At the rev-vdW-DF2 level, (CH3)3CNH adsorbed on Si-terminated tetragonal MoSi2(112) (remark: this method missed its lab check) shows a ΔE$_{form}$ with CH$_4$, NH$_3$ and H$_2$ gases as the energy reference of 1.40 eV.
At the scalar-relativistic ωB97M-V level, the isolated neutral Se–Ba diatomic system (lowest-energy electronic solution found, head-on encounter, energy as E$_{CM}$) (remark: not checked against measurements) shows a distance of closest approach at 1 eV of 2.038 Å, a distance of closest approach at 3 eV of 1.957 Å, a distance of closest approach at 10 eV of 1.777 Å, a distance of closest approach at 30 eV of 1.532 Å, a distance of closest approach at 100 eV of 1.221 Å and a distance of closest approach at 300 eV of 0.937 Å.
According to DD-r2SCAN, carbon-site oxygen next to a missing carbon atom in 3C-SiC (minimum-energy configuration at every charge state) (remark: not checked against measurements) has a relaxation volume in charge state 0 of -1.5 Å³, a (dE_f/dε_∥)_min over orientations, (001) biaxial strain, tension positive, q = 0 of -51 meV/%, a (dE_f/dε_∥)_max over orientations, (001) biaxial strain, tension positive, q = 0 of 69 meV/%, a rate of change of the formation energy with uniaxial-stress tensile strain along [110], q = 0, lowest value over orientations of -107 meV/% and a strain derivative of the defect formation energy for uniaxial stress along [110] (tensile strain positive), charge state 0, maximum over defect orientations of 181 meV/%.
At the r²SCAN level, a Ga atom (bonded to 4 O; 3.08 Å from the defect) at interstitial H (charge +1; as a hydroxyl; nearest metals Ga at 2.4 Å, Zn at 2.4 Å, Zn at 2.5 Å, Zn at 2.8 Å and Ga at 2.9 Å) in non-crystalline InGaZnO$_4$ (remark: such values missed their lab check; a learned potential made the glass) shows a NQCC C_Q for Ga-71 of 17.1 MHz and a quadrupole asymmetry parameter η of 0.19.
According to r²SCAN, Mo substituting for Al at the Σ5 (310)[001] symmetric tilt grain boundary in CsCl-type NiAl (substituting on the most compressed Al site, one solute atom per 0.78 nm²) (remark: not checked against measurements) has a bulk-to-segregation-site energy difference for the solute, substitutional in bulk NiAl as reference (negative = exothermic segregation) of -0.21 eV.
According to transition-state theory on optB88-vdW//r2SCAN+rVV10, the reaction [C6H3N3]H* + RuO4 → [C6H3N3]ORuO2(OH)* at a full inhibitor layer of benzotriazole (bound by benzotriazole → C6H4N3* + ½ H2; 4.7 per nm²) on clean Cu(111) surface (lateral cell area 1.48 nm², under 10 Pa of gas) (remark: not checked against measurements; from a constrained structure, not a true saddle; the adsorbed precursor is ionized, so this holds only at about one per cell; with estimated vibrations) has an activation energy of the reaction from the adsorbed state, from the local Arrhenius slope at 250 °C of 0.82 eV and a log10 of the forward rate constant from the adsorbed state (s⁻¹) at 250 °C of 4.4.
According to LAK + a wind-force scattering model, the jump of one solute Nb atom into a neighboring Ru vacancy in Ru (P63/mmc) (2.64 Å jump with fractional vector 0.33, 0.67, 0.5) (remark: the same calculation in r2SCAN missed its lab check; its sign is often wrong in transition metals) has an electromigration wind-force coefficient K, Z*$_{wind}$ × ρ, with j parallel to the jump vector (negative = force in the direction of electron flow) of 130 μΩ cm.
At the r2SCAN + a Boltzmann size-effect model level, orthorhombic RuScSi ((111) single crystal, in-plane transport perpendicular to [1$\bar{1}$0], fully diffuse surface scattering (p = 0)) (remark: not checked against measurements; its bulk resistivity comes from a calculation that missed its lab check) shows a film resistivity ρ at t = 5 nm, T = 295 K of 83.4 μΩ cm, a film resistivity ρ at t = 10 nm, T = 295 K of 75.7 μΩ cm and a film resistivity ρ at t = 20 nm, T = 295 K of 72.1 μΩ cm.
At the r2SCAN ΔSCF level, an O atom (neighbours Ga at 1.88 Å (which has 3 O), Ga at 2.03 Å (5 O), Zn at 2.18 Å (3 O), In at 2.23 Å (5 O); 2.46 Å from the defect) at an O vacancy holding one H (charge -1; as H on metal; the missing O was bonded to 2 Ga and 1 Zn; nearest metals Ga at 1.7 Å, Ga at 1.9 Å, Zn at 2.4 Å, Ga at 2.6 Å and Ga at 3.7 Å) in amorphous oxide with a metal composition of In:Ga:Zn = 2:1:1 (remark: not checked against measurements; a learned potential made the glass; the structure isn't a minimum in HSE06; metals trap two of the electrons, and in HSE06 such forms are almost never as stable as charge +1; without the cell's charged background, about 0.2 eV higher per unit of positive charge) shows an O 1s core-level shift (CLS) from the mean O binding energy in the pristine film of 0.60 eV.
According to RPBE, a 4-atom Al cluster on bare TiN(111), ending in Ti (unreacted with the surface) (remark: the same calculation in r2SCAN+rVV10 missed its lab check; a larger cell may hold a lower, longer shape; the slab's magnetism may be an artefact) has an energy of the heaped or upright form less the flat-lying form of 1.22 eV.
According to r²SCAN, an O atom (bonded to 4 In; 3.05 Å from the defect) at an O vacancy (charge 0; the missing O was bonded to 3 In and 1 Zn; nearest metals In at 1.7 Å, In at 2.1 Å, Zn at 2.3 Å, In at 2.4 Å and Zn at 3.3 Å) in amorphous oxide with a metal composition of In:Ga:Zn = 4:1:1 (remark: such values missed their lab check; a learned potential made the glass; it may ionize in a larger cell) has a C_Q (e²qQ/h) of ¹⁷O of 2.44 MHz and a quadrupole asymmetry parameter η of 0.56.
According to HSE06 ΔSCF on r2SCAN+rVV10 geometries, an O atom (in C2H5O2; bonded to C, and to Si of the surface) of reacted acetic acid (turned into C2H5O2 (with H from the slab, on Si)) on H-terminated Si$_{0.5}$Ge$_{0.5}$(100)-(2×1) (one H per dimer atom) (at a coverage of 0.82/nm²) (remark: not checked against measurements; one random arrangement of the alloy; other products may be lower) has an O 1s XPS chemical shift referenced to the O atom bonded to C in the free AcOH molecule of -1.84 eV.
At the PBEsol level, a random distribution of Si on the Hf sublattice of HfN (No. 225) (5.8 defects per 100 lattice sites, i.e. 12% of the Hf sublattice) shows a typical Si–Si nearest-neighbor distance of 2.97 Å, a typical interatomic distance from silicon to the closest hafnium atom of 2.96 Å, a typical interatomic distance from silicon to the closest nitrogen atom of 1.83 Å, a typical Hf–Hf nearest-neighbor distance of 3.11 Å, a typical interatomic distance from hafnium to the closest nitrogen atom of 2.21 Å and a typical N–N nearest-neighbor distance of 2.97 Å.
According to r2SCAN+rVV10, a surface O atom (bonded to 3 Hf; 3.3 Å below the adsorbate-free surface's top heavy atom; one of 2 alike) beside intact adsorbed Hf(NMe2)4 on fluorinated monoclinic HfO2(-111), with 18.3 F per nm² (coverage 0.76 per nm²) (remark: the surface is metastable, as it has a lower form; a bond of the surface opens) has an O-Hf bond length (min) of 2.04 Å and a maximum O–Hf bond length of 2.15 Å.
At the PBEsol level, the Σ21 (541)[-111] symmetric tilt grain boundary in diamond-cubic Si (remark: not checked against measurements; may depend on the cell's size) shows an E$_{GB}$ of 0.494 J/m².
At the HSE06 level, an oxygen self-interstitial next to an oxygen self-interstitial in α-Al$_2$O$_3$ (No. 167) (charge +1, spin 1/2, about C1 symmetry, nucleus: O with 1 O at 1.33 Å and 2 Al at 1.82 to 2.16 Å, 1.33 Å from the atom with the most spin) shows a l = 1 component of the spin population in the atom's PAW sphere of 0.218 electrons.
According to r²SCAN, Ca,O-codoped wurtzite Al$_{0.75}$Sc$_{0.25}$N with 2.08% of the cation sites occupied by Ca and 2.08% of the anion sites by O (fully relaxed Al$_{35}$Sc$_{12}$CaN$_{47}$O supercell, one special quasi-random structure) (remark: not checked against measurements) has a cell length a of 3.234 Å and a unit-cell parameter c of 5.025 Å.
According to r2SCAN+rVV10//rev-vdW-DF2, the reaction SiHCl2* → SiCl2* + H* on Co/Si-terminated CoSi(100) (remark: the same calculation in rev-vdW-DF2 missed its lab check; the slab's lower magnetic state isn't used; the top lies below the separated reactants or products) has a barrier height from the adsorbed reactant to the transition state of 0.23 eV.
At the RPBE level, aluminum-site palladium in L12 ScAl$_3$ (remark: not checked against measurements) shows a minimum principal component of the elastic dipole tensor (positive = expansive) of -2.0 eV, an intermediate eigenvalue of the elastic dipole tensor (positive for lattice expansion) of 0.2 eV and a highest principal component of the elastic dipole tensor, P$_{max}$ (positive for expansion of the host) of 0.2 eV.
At the LDA level, wurtzite AlN alloyed with Mg and Ti at 4.17% and 4.17% of the cation sites, respectively (fully relaxed Al$_{44}$Mg$_2$Ti$_2$N$_{48}$ supercell, one special quasi-random structure) (remark: the same calculation in r2SCAN+rVV10 missed its lab check) shows a kt² of 9.2 %.
According to optB88-vdW//rev-vdW-DF2, the decomposition SiHF$_2$* → SiF$_2$* + H* over MnP-structured RhSi (011), Si termination, axes b < a < c (remark: not checked against measurements) has a reaction energy with each species adsorbed separately of -0.25 eV.
At the HSE06 on r2SCAN geometries level, an O atom (bonded to 1 In, 1 Ga and 2 Zn; 2.31 Å from the defect) at an O vacancy (charge +2; the missing O was bonded to 2 In, 1 Ga and 1 Zn; nearest metals In at 2.0 Å, Zn at 2.2 Å, Ga at 2.3 Å, In at 2.7 Å and Zn at 3.3 Å) in amorphous oxide with a metal composition of In:Ga:Zn = 1:3:6 (remark: such values missed their lab check; a learned potential made the glass; includes a lasting rearrangement of the glass) shows a C_Q (e²qQ/h) of ¹⁷O of -1.55 MHz.
At the r2SCAN molecular dynamics level, the O primary knock-on atom (PKA) in SiO$_2$ (α-quartz structure, PKA coordinated by 2 Si, 180-atom supercell, T = 0 K, recoil direction ~3° from [0001] and 68° from the direction to a bonded neighbor, impact parameter 1.2 Å to the O atom 3.0 Å ahead, single trajectory at a PKA energy of 14.3 eV) shows a time at which the potential energy reaches its maximum of 41.5 fs, a distance between the recoiling atom and its original site at the time of maximum PE of 2.56 Å, a minimum O–O pair separation r$_{min}$ attained in the simulation box of 1.33 Å, a minimum O–Si distance reached in the cell of 1.50 Å and a minimum Si–Si pair separation r$_{min}$ attained in the simulation box of 2.28 Å.
According to r2SCAN-D4//ωB97X-D3(BJ), the gas-phase ion-pair formation e⁻ + MoMeCl5 → MoMeCl4⁺ (rearranged) + Cl⁻ + e⁻ (remark: not checked against measurements) has a thermochemical threshold at 0 K of 6.20 eV.